## Ni2Y (Fd-3m)
r²SCAN results
E_f: -0.37 eV atom⁻¹

## barium sulphate (BaSO4) (P21/m)
GGA-PBE results
net magnetization: 0.00 Bohr magnetons per atom